| crystal | system | theory | remark | result |
|---|---|---|---|---|
| amorphous InGaZnO4 quenched at 270 K/ps | O atom (of those within 4 Å) whose 1s level changes most at an O vacancy (charge 0) | r²SCAN with half a core hole | such values missed their lab check; a learned potential made the glass; some sites may ionize in a larger cell; some sites aren't minima in HSE06; some sites include a lasting rearrangement of the glass | ⟨E_onset⟩ of the O K edge (mean of 32 sites, σ_abs = 0.25 Mb, broadening 1 eV, aligned to exp. ZnO peak) 531.51 eV; lowest O K-edge XAS onset energy among 32 sites (at a cross section of 0.25 Mb, broadened by 1 eV, aligned to the experimental ZnO peak) 530.24 eV; O K-edge onset (σ = 0.25 Mb, 1 eV broadening, calibrated to expt. ZnO peak, max. of 32 sites) 533.28 eV; 1σ spread in the O K-edge onset energy across 32 sites 0.68 eV; mean O K-edge absorption threshold energy over the 3 sites coordinated to 2 Ga and 1 Zn (defined at 0.25 Mb, 1 eV broadening, energy axis calibrated on the measured ZnO peak) 532.53 eV; O K-edge XAS onset energy averaged over the 3 sites coordinated by 2 In, 1 Ga and 1 Zn (at a cross section of 0.25 Mb, broadened by 1 eV, aligned to the experimental ZnO peak) 531.28 eV |
| non-crystalline In–Ga–Zn oxide with [In]:[Ga]:[Zn] = 2:1:3 | O atom (neighbours Zn at 1.87 Å (which has 3 O), In at 2.17 Å (6 O), In at 2.20 Å (5 O), In at 2.25 Å (5 O); 2.56 Å from the defect) at an O vacancy (charge +2; the missing O was bonded to 2 In, 1 Ga and 1 Zn; nearest metals In at 2.4 Å, In at 2.5 Å, Zn at 2.6 Å, Ga at 2.8 Å and Zn at 2.9 Å), convolved with a 1 eV broadening function, energies calibrated on the observed peak of ZnO | r²SCAN with half a core hole | such values missed their lab check; a learned potential made the glass | rising-edge energy at 0.25 Mb in the O K-edge absorption spectrum 531.89 eV; center of gravity of the O K-edge absorption from 528 to 548 eV 538.62 eV; O K-edge XANES peak energy (peak 1 of 4) 534.1 eV; E_peak (O K-edge XAS, 2nd of 4 peaks) 536.5 eV; energy of the 3rd of 4 peaks in the O K-edge XAS spectrum 541.7 eV; energy of the 4th of 4 peaks in the oxygen K-edge X-ray absorption spectrum 544.1 eV |
| amorphous In-Ga-O with In:Ga = 1:5 | O atom (neighbours Ga at 1.82 Å (which has 4 O), Ga at 1.89 Å (4 O), Ga at 2.12 Å (5 O); 2.59 Å from the defect) at an O vacancy (charge 0; the missing O was bonded to 3 Ga; nearest metals Ga at 1.4 Å, Ga at 1.7 Å, Ga at 2.1 Å, Ga at 3.1 Å and Ga at 3.6 Å), convolved with a 1 eV broadening function, energies calibrated on the observed peak of ZnO | LAK with a full core hole on r²SCAN geometries | such values missed their lab check; a learned potential made the glass | rising-edge energy at 0.25 Mb in the O K-edge absorption spectrum 531.17 eV; center of gravity of the O K-edge absorption from 528 to 548 eV 539.02 eV; O K-edge XANES peak energy (peak 1 of 4) 531.7 eV; E_peak (O K-edge XAS, 2nd of 4 peaks) 534.6 eV; energy of the 3rd of 4 peaks in the O K-edge XAS spectrum 541.6 eV; energy of the 4th of 4 peaks in the oxygen K-edge X-ray absorption spectrum 544.0 eV |
| amorphous Ga-Zn-O with Ga:Zn = 2:1 | mean spectrum of 8 random O atoms, defect-free, melt-quenched sample 6, broadened by 1 eV, energy scale aligned to the experimental peak of ZnO | r²SCAN with half a core hole | such values missed their lab check; a learned potential made the glass | rising-edge energy at 0.25 Mb in the O K-edge absorption spectrum 532.76 eV; center of gravity of the O K-edge absorption from 528 to 548 eV 539.25 eV; X-ray energy at which the O K-edge absorption has its only peak 536.9 eV |
| non-crystalline In–Ga–Zn oxide with [In]:[Ga]:[Zn] = 1:4:1 | O atom (neighbours Ga at 1.83 Å (which has 4 O), Ga at 1.88 Å (5 O), Ga at 1.95 Å (5 O)), defect-free, melt-quenched sample 4, broadened by 1 eV, energy scale aligned to the experimental peak of ZnO | r²SCAN with a full core hole | such values missed their lab check; a learned potential made the glass | rising-edge energy at 0.25 Mb in the O K-edge absorption spectrum 532.53 eV; center of gravity of the O K-edge absorption from 528 to 548 eV 539.42 eV; O K-edge XANES peak energy (peak 1 of 2) 533.9 eV; E_peak (O K-edge XAS, 2nd of 2 peaks) 539.5 eV |
| amorphous In-Zn-O with In:Zn = 5:1 | O atom (neighbours In at 2.05 Å (which has 5 O), In at 2.06 Å (5 O), In at 2.14 Å (5 O)), defect-free, melt-quenched sample 2, broadened by 1 eV, energy scale aligned to the experimental peak of ZnO | r²SCAN with a full core hole | such values missed their lab check; a learned potential made the glass | rising-edge energy at 0.25 Mb in the O K-edge absorption spectrum 531.29 eV; center of gravity of the O K-edge absorption from 528 to 548 eV 538.37 eV; O K-edge XANES peak energy (peak 1 of 4) 533.0 eV; E_peak (O K-edge XAS, 2nd of 4 peaks) 536.3 eV; energy of the 3rd of 4 peaks in the O K-edge XAS spectrum 541.3 eV; energy of the 4th of 4 peaks in the oxygen K-edge X-ray absorption spectrum 543.9 eV |
| non-crystalline In–Ga–Zn oxide with [In]:[Ga]:[Zn] = 3:1:1 | O atom (neighbours In at 2.04 Å (which has 4 O), In at 2.12 Å (5 O), In at 2.15 Å (5 O); 2.58 Å from the defect) at an O vacancy (charge +2; the missing O was bonded to 3 In; nearest metals In at 2.4 Å, In at 2.5 Å, In at 3.0 Å, Zn at 3.1 Å and In at 3.2 Å), convolved with a 1 eV broadening function, energies calibrated on the observed peak of ZnO | LAK with a full core hole on r²SCAN geometries | such values missed their lab check; a learned potential made the glass | rising-edge energy at 0.25 Mb in the O K-edge absorption spectrum 531.16 eV; center of gravity of the O K-edge absorption from 528 to 548 eV 538.27 eV; O K-edge XANES peak energy (peak 1 of 2) 532.4 eV; E_peak (O K-edge XAS, 2nd of 2 peaks) 536.9 eV |
| amorphous In-Ga-O with In:Ga = 1:2 | O atom (of a hydroxyl; neighbours Ga at 1.85 Å (which has 4 O), In at 2.15 Å (6 O); H at 0.974 Å; 0.97 Å from the defect) at interstitial H (charge +1; as a hydroxyl; nearest metals Ga at 2.4 Å, In at 2.6 Å, In at 2.7 Å, In at 3.0 Å and Ga at 3.1 Å), convolved with a 1 eV broadening function, energies calibrated on the observed peak of ZnO | LAK with a full core hole on r²SCAN geometries | such values missed their lab check; a learned potential made the glass | rising-edge energy at 0.25 Mb in the O K-edge absorption spectrum 534.08 eV; center of gravity of the O K-edge absorption from 528 to 548 eV 539.48 eV; O K-edge XANES peak energy (peak 1 of 2) 536.2 eV; E_peak (O K-edge XAS, 2nd of 2 peaks) 537.8 eV |
| amorphous Ga-Zn-O with Ga:Zn = 5:1 | O atom (neighbours Ga at 1.89 Å (which has 4 O), Ga at 1.90 Å (4 O), Ga at 1.96 Å (4 O)), defect-free, melt-quenched sample 4, broadened by 1 eV, energy scale aligned to the experimental peak of ZnO | r²SCAN with half a core hole | such values missed their lab check; a learned potential made the glass | rising-edge energy at 0.25 Mb in the O K-edge absorption spectrum 532.99 eV; center of gravity of the O K-edge absorption from 528 to 548 eV 539.04 eV; O K-edge XANES peak energy (peak 1 of 3) 534.9 eV; E_peak (O K-edge XAS, 2nd of 3 peaks) 537.5 eV; energy of the 3rd of 3 peaks in the O K-edge XAS spectrum 539.4 eV |
| non-crystalline In–Ga–Zn oxide with [In]:[Ga]:[Zn] = 4:2:3 | O atom (of a hydroxyl; neighbours In at 2.15 Å (which has 5 O), In at 2.34 Å (6 O), In at 2.52 Å (5 O); H at 0.978 Å; 0.98 Å from the defect) at interstitial H (charge +1; as a hydroxyl; nearest metals In at 2.6 Å, In at 2.7 Å, In at 2.8 Å, In at 2.9 Å and Ga at 3.1 Å), convolved with a 1 eV broadening function, energies calibrated on the observed peak of ZnO | r²SCAN with a full core hole | such values missed their lab check; a learned potential made the glass | rising-edge energy at 0.25 Mb in the O K-edge absorption spectrum 533.24 eV; center of gravity of the O K-edge absorption from 528 to 548 eV 538.99 eV; O K-edge XANES peak energy (peak 1 of 2) 537.5 eV; E_peak (O K-edge XAS, 2nd of 2 peaks) 547.2 eV |
| amorphous Ga-Zn-O with Ga:Zn = 1:2 | O atom (neighbours Ga at 1.81 Å (which has 4 O), Zn at 1.93 Å (4 O), Zn at 2.02 Å (5 O), Zn at 2.10 Å (5 O)), defect-free, melt-quenched sample 3, broadened by 1 eV, energy scale aligned to the experimental peak of ZnO | r²SCAN with half a core hole | such values missed their lab check; a learned potential made the glass | rising-edge energy at 0.25 Mb in the O K-edge absorption spectrum 532.11 eV; center of gravity of the O K-edge absorption from 528 to 548 eV 539.40 eV; O K-edge XANES peak energy (peak 1 of 4) 535.0 eV; E_peak (O K-edge XAS, 2nd of 4 peaks) 537.2 eV; energy of the 3rd of 4 peaks in the O K-edge XAS spectrum 540.4 eV; energy of the 4th of 4 peaks in the oxygen K-edge X-ray absorption spectrum 542.4 eV |
| non-crystalline In–Ga–Zn oxide with [In]:[Ga]:[Zn] = 3:1:2 | O atom (neighbours Zn at 1.95 Å (which has 4 O), Ga at 1.96 Å (5 O), Zn at 1.97 Å (4 O), Zn at 2.07 Å (4 O)), defect-free, melt-quenched sample 7, broadened by 1 eV, energy scale aligned to the experimental peak of ZnO | r²SCAN with a full core hole | such values missed their lab check; a learned potential made the glass | rising-edge energy at 0.25 Mb in the O K-edge absorption spectrum 532.59 eV; center of gravity of the O K-edge absorption from 528 to 548 eV 538.74 eV; O K-edge XANES peak energy (peak 1 of 4) 534.5 eV; E_peak (O K-edge XAS, 2nd of 4 peaks) 537.9 eV; energy of the 3rd of 4 peaks in the O K-edge XAS spectrum 542.6 eV; energy of the 4th of 4 peaks in the oxygen K-edge X-ray absorption spectrum 546.8 eV |
| non-crystalline In–Ga–Zn oxide with [In]:[Ga]:[Zn] = 2:1:1 | O atom (neighbours Ga at 1.90 Å (which has 4 O), In at 2.11 Å (5 O), In at 2.21 Å (6 O), Zn at 2.25 Å (5 O); 3.72 Å from the defect) at an O vacancy (charge 0; the missing O was bonded to 2 In, 1 Ga and 1 Zn; nearest metals Ga at 2.2 Å, Zn at 2.2 Å, In at 2.3 Å, In at 2.6 Å and In at 3.0 Å), convolved with a 1 eV broadening function, energies calibrated on the observed peak of ZnO | r²SCAN with a full core hole | such values missed their lab check; a learned potential made the glass; includes a lasting rearrangement of the glass | rising-edge energy at 0.25 Mb in the O K-edge absorption spectrum 532.23 eV; center of gravity of the O K-edge absorption from 528 to 548 eV 538.25 eV; O K-edge XANES peak energy (peak 1 of 3) 535.0 eV; E_peak (O K-edge XAS, 2nd of 3 peaks) 537.9 eV; energy of the 3rd of 3 peaks in the O K-edge XAS spectrum 542.8 eV |
| amorphous Ga-Zn-O with Ga:Zn = 1:5 | O atom (neighbours Ga at 1.91 Å (which has 4 O), Zn at 1.92 Å (4 O), Zn at 1.97 Å (3 O), Zn at 2.06 Å (3 O); 2.77 Å from the defect) at an O vacancy (charge 0; the missing O was bonded to 4 Zn; nearest metals Zn at 1.6 Å, Zn at 1.7 Å, Zn at 1.7 Å, Zn at 1.9 Å and Zn at 3.7 Å), convolved with a 1 eV broadening function, energies calibrated on the observed peak of ZnO | r²SCAN with half a core hole | such values missed their lab check; a learned potential made the glass | rising-edge energy at 0.25 Mb in the O K-edge absorption spectrum 531.69 eV; center of gravity of the O K-edge absorption from 528 to 548 eV 539.25 eV; O K-edge XANES peak energy (peak 1 of 2) 537.5 eV; E_peak (O K-edge XAS, 2nd of 2 peaks) 545.8 eV |
| amorphous In-Ga-Zn oxide (In:Ga:Zn = 1:1:2) | O atom (neighbours Zn at 1.86 Å (which has 4 O), Zn at 1.99 Å (4 O), Zn at 2.01 Å (4 O), Zn at 2.18 Å (5 O)), defect-free, quenched sample 6, 1 eV broadening, energy scale calibrated to ZnO's measured peak | r²SCAN with half a core hole | such values missed their lab check; a learned potential made the glass | rising-edge energy at 0.25 Mb in the O K-edge absorption spectrum 531.81 eV; center of gravity of the O K-edge absorption from 528 to 548 eV 538.94 eV; O K-edge XANES peak energy (peak 1 of 3) 534.5 eV; E_peak (O K-edge XAS, 2nd of 3 peaks) 540.0 eV; energy of the 3rd of 3 peaks in the O K-edge XAS spectrum 545.8 eV |
| amorphous In-Zn-O with In:Zn = 1:2 | O atom (neighbours Zn at 1.94 Å (which has 4 O), In at 2.06 Å (5 O), In at 2.10 Å (6 O)), defect-free, melt-quenched sample 2, broadened by 1 eV, energy scale aligned to the experimental peak of ZnO | LAK with a full core hole on r²SCAN geometries | such values missed their lab check; a learned potential made the glass | rising-edge energy at 0.25 Mb in the O K-edge absorption spectrum 531.51 eV; center of gravity of the O K-edge absorption from 528 to 548 eV 538.22 eV; O K-edge XANES peak energy (peak 1 of 2) 533.1 eV; E_peak (O K-edge XAS, 2nd of 2 peaks) 537.0 eV |
| non-crystalline In–Ga–Zn oxide with [In]:[Ga]:[Zn] = 4:1:1 | O atom (neighbours In at 2.03 Å (which has 5 O), In at 2.11 Å (5 O), In at 2.19 Å (4 O); 2.59 Å from the defect) at an O vacancy (charge +2; the missing O was bonded to 3 In; nearest metals In at 2.3 Å, In at 2.5 Å, In at 2.8 Å, In at 3.0 Å and In at 3.1 Å), convolved with a 1 eV broadening function, energies calibrated on the observed peak of ZnO | r²SCAN with half a core hole | such values missed their lab check; a learned potential made the glass | rising-edge energy at 0.25 Mb in the O K-edge absorption spectrum 530.78 eV; center of gravity of the O K-edge absorption from 528 to 548 eV 538.28 eV; O K-edge XANES peak energy (peak 1 of 4) 532.9 eV; E_peak (O K-edge XAS, 2nd of 4 peaks) 535.7 eV; energy of the 3rd of 4 peaks in the O K-edge XAS spectrum 537.9 eV; energy of the 4th of 4 peaks in the oxygen K-edge X-ray absorption spectrum 545.6 eV |
| amorphous In-Ga-Zn oxide (In:Ga:Zn = 1:1:4) | O atom (of a hydroxyl; neighbours Zn at 2.03 Å (which has 4 O), Zn at 2.12 Å (5 O), In at 2.14 Å (5 O); H at 0.995 Å; 1.0 Å from the defect) at interstitial H (charge +1; as a hydroxyl; nearest metals Zn at 2.4 Å, Zn at 2.4 Å, Zn at 2.4 Å, Zn at 2.6 Å and In at 2.7 Å), 1 eV broadening, energy scale calibrated to ZnO's measured peak | LAK with a full core hole on r²SCAN geometries | such values missed their lab check; a learned potential made the glass; includes a lasting rearrangement of the glass | rising-edge energy at 0.25 Mb in the O K-edge absorption spectrum 533.33 eV; center of gravity of the O K-edge absorption from 528 to 548 eV 539.86 eV; O K-edge XANES peak energy (peak 1 of 3) 536.9 eV; E_peak (O K-edge XAS, 2nd of 3 peaks) 540.8 eV; energy of the 3rd of 3 peaks in the O K-edge XAS spectrum 545.7 eV |
| amorphous Ga-Zn-O with Ga:Zn = 1:1 | O atom (neighbours Ga at 1.81 Å (which has 4 O), Zn at 1.85 Å (4 O), Zn at 1.91 Å (4 O)), defect-free, melt-quenched sample 8, broadened by 1 eV, energy scale aligned to the experimental peak of ZnO | LAK with a full core hole on r²SCAN geometries | such values missed their lab check; a learned potential made the glass | rising-edge energy at 0.25 Mb in the O K-edge absorption spectrum 532.22 eV; center of gravity of the O K-edge absorption from 528 to 548 eV 538.90 eV; O K-edge XANES peak energy (peak 1 of 3) 535.7 eV; E_peak (O K-edge XAS, 2nd of 3 peaks) 540.6 eV; energy of the 3rd of 3 peaks in the O K-edge XAS spectrum 543.4 eV |
| non-crystalline In–Ga–Zn oxide with [In]:[Ga]:[Zn] = 3:2:1 | O atom (neighbours Ga at 1.85 Å (which has 5 O), In at 2.16 Å (6 O), In at 2.23 Å (6 O)), defect-free, melt-quenched sample 3, broadened by 1 eV, energy scale aligned to the experimental peak of ZnO | LAK with a full core hole on r²SCAN geometries | such values missed their lab check; a learned potential made the glass | rising-edge energy at 0.25 Mb in the O K-edge absorption spectrum 531.51 eV; center of gravity of the O K-edge absorption from 528 to 548 eV 538.33 eV; O K-edge XANES peak energy (peak 1 of 5) 532.7 eV; E_peak (O K-edge XAS, 2nd of 5 peaks) 534.7 eV; energy of the 3rd of 5 peaks in the O K-edge XAS spectrum 536.4 eV; energy of the 4th of 5 peaks in the oxygen K-edge X-ray absorption spectrum 539.7 eV |
| amorphous In-Ga-O with In:Ga = 2:1 | O atom (neighbours Ga at 1.92 Å (which has 5 O), In at 2.06 Å (6 O), In at 2.13 Å (6 O)), defect-free, melt-quenched sample 3, broadened by 1 eV, energy scale aligned to the experimental peak of ZnO | r²SCAN with a full core hole | such values missed their lab check; a learned potential made the glass | rising-edge energy at 0.25 Mb in the O K-edge absorption spectrum 531.38 eV; center of gravity of the O K-edge absorption from 528 to 548 eV 538.99 eV; O K-edge XANES peak energy (peak 1 of 3) 534.6 eV; E_peak (O K-edge XAS, 2nd of 3 peaks) 539.8 eV; energy of the 3rd of 3 peaks in the O K-edge XAS spectrum 544.2 eV |
| amorphous In-Zn oxide (In:Zn = 1:3) | O atom (neighbours Zn at 1.90 Å (which has 4 O), In at 2.10 Å (5 O), In at 2.12 Å (6 O)), defect-free, quenched sample 5, 1 eV broadening, energy scale calibrated to ZnO's measured peak | r²SCAN with half a core hole | such values missed their lab check; a learned potential made the glass | rising-edge energy at 0.25 Mb in the O K-edge absorption spectrum 531.26 eV; center of gravity of the O K-edge absorption from 528 to 548 eV 538.64 eV; O K-edge XANES peak energy (peak 1 of 3) 534.2 eV; E_peak (O K-edge XAS, 2nd of 3 peaks) 538.7 eV; energy of the 3rd of 3 peaks in the O K-edge XAS spectrum 544.9 eV |
| amorphous In-Zn-O with In:Zn = 1:5 | O atom (neighbours Zn at 1.95 Å (which has 4 O), Zn at 1.96 Å (4 O), Zn at 1.96 Å (4 O), Zn at 1.99 Å (4 O)), sample from quench run 1, no defects, structurally rearranged to lower energy, line broadening of 1 eV, absolute energy scale set by the measured peak of ZnO | LAK with a full core hole on r²SCAN geometries | such values missed their lab check; a learned potential made the glass | rising-edge energy at 0.25 Mb in the O K-edge absorption spectrum 532.51 eV; center of gravity of the O K-edge absorption from 528 to 548 eV 538.46 eV; O K-edge XANES peak energy (peak 1 of 2) 535.4 eV; E_peak (O K-edge XAS, 2nd of 2 peaks) 543.9 eV |
| amorphous In-Ga-O with In:Ga = 3:1 | O atom (neighbours In at 2.09 Å (which has 5 O), In at 2.14 Å (6 O), In at 2.20 Å (6 O), In at 2.31 Å (6 O)), defect-free, melt-quenched sample 8, broadened by 1 eV, energy scale aligned to the experimental peak of ZnO | r²SCAN with a full core hole | such values missed their lab check; a learned potential made the glass | rising-edge energy at 0.25 Mb in the O K-edge absorption spectrum 531.76 eV; center of gravity of the O K-edge absorption from 528 to 548 eV 538.19 eV; O K-edge XANES peak energy (peak 1 of 2) 533.5 eV; E_peak (O K-edge XAS, 2nd of 2 peaks) 539.1 eV |
| non-crystalline In–Ga–Zn oxide with [In]:[Ga]:[Zn] = 1:2:1 | O atom (neighbours Ga at 1.83 Å (which has 4 O), Zn at 1.90 Å (4 O), In at 2.13 Å (5 O)), defect-free, melt-quenched sample 6, broadened by 1 eV, energy scale aligned to the experimental peak of ZnO | LAK with a full core hole on r²SCAN geometries | such values missed their lab check; a learned potential made the glass | rising-edge energy at 0.25 Mb in the O K-edge absorption spectrum 531.92 eV; center of gravity of the O K-edge absorption from 528 to 548 eV 538.63 eV; X-ray energy at which the O K-edge absorption has its only peak 537.2 eV |
| non-crystalline In–Ga–Zn oxide with [In]:[Ga]:[Zn] = 2:3:1 | O atom (neighbours Zn at 1.96 Å (which has 4 O), Ga at 2.03 Å (5 O), In at 2.11 Å (6 O), In at 2.33 Å (6 O)), defect-free, melt-quenched sample 6, broadened by 1 eV, energy scale aligned to the experimental peak of ZnO | LAK with a full core hole on r²SCAN geometries | such values missed their lab check; a learned potential made the glass | rising-edge energy at 0.25 Mb in the O K-edge absorption spectrum 531.93 eV; center of gravity of the O K-edge absorption from 528 to 548 eV 538.49 eV; O K-edge XANES peak energy (peak 1 of 3) 533.7 eV; E_peak (O K-edge XAS, 2nd of 3 peaks) 536.4 eV; energy of the 3rd of 3 peaks in the O K-edge XAS spectrum 544.5 eV |
| amorphous In-Ga-O with In:Ga = 1:1 | O atom (neighbours Ga at 1.90 Å (which has 5 O), Ga at 2.00 Å (5 O), In at 2.08 Å (6 O), In at 2.20 Å (6 O)), defect-free, melt-quenched sample 6, broadened by 1 eV, energy scale aligned to the experimental peak of ZnO | r²SCAN with half a core hole | such values missed their lab check; a learned potential made the glass | rising-edge energy at 0.25 Mb in the O K-edge absorption spectrum 532.58 eV; center of gravity of the O K-edge absorption from 528 to 548 eV 539.28 eV; O K-edge XANES peak energy (peak 1 of 2) 534.9 eV; E_peak (O K-edge XAS, 2nd of 2 peaks) 541.5 eV |
| amorphous In-Zn oxide (In:Zn = 1:1) | O atom (of a hydroxyl; neighbours In at 2.13 Å (which has 6 O), In at 2.24 Å (6 O); H at 0.975 Å; 0.98 Å from the defect) at interstitial H (charge +1; as a hydroxyl; nearest metals In at 2.6 Å, In at 2.6 Å, In at 2.8 Å, Zn at 2.9 Å and Zn at 3.1 Å), 1 eV broadening, energy scale calibrated to ZnO's measured peak | r²SCAN with a full core hole | such values missed their lab check; a learned potential made the glass | rising-edge energy at 0.25 Mb in the O K-edge absorption spectrum 533.05 eV; center of gravity of the O K-edge absorption from 528 to 548 eV 538.96 eV; X-ray energy at which the O K-edge absorption has its only peak 537.0 eV |
| amorphous In-Zn-O with In:Zn = 2:1 | O atom (neighbours Zn at 1.91 Å (which has 4 O), Zn at 1.94 Å (4 O), In at 2.13 Å (6 O)), sample from quench run 3, no defects, structurally rearranged to lower energy, line broadening of 1 eV, absolute energy scale set by the measured peak of ZnO | r²SCAN with a full core hole | such values missed their lab check; a learned potential made the glass | rising-edge energy at 0.25 Mb in the O K-edge absorption spectrum 531.82 eV; center of gravity of the O K-edge absorption from 528 to 548 eV 538.29 eV; O K-edge XANES peak energy (peak 1 of 2) 536.6 eV; E_peak (O K-edge XAS, 2nd of 2 peaks) 539.2 eV |
| non-crystalline In–Ga–Zn oxide with [In]:[Ga]:[Zn] = 2:1:2 | O atom (neighbours Ga at 1.86 Å (which has 5 O), Zn at 2.01 Å (4 O), In at 2.08 Å (5 O)), defect-free, melt-quenched sample 5, broadened by 1 eV, energy scale aligned to the experimental peak of ZnO | r²SCAN with a full core hole | such values missed their lab check; a learned potential made the glass | rising-edge energy at 0.25 Mb in the O K-edge absorption spectrum 531.75 eV; center of gravity of the O K-edge absorption from 528 to 548 eV 538.40 eV; O K-edge XANES peak energy (peak 1 of 3) 533.8 eV; E_peak (O K-edge XAS, 2nd of 3 peaks) 536.3 eV; energy of the 3rd of 3 peaks in the O K-edge XAS spectrum 543.2 eV |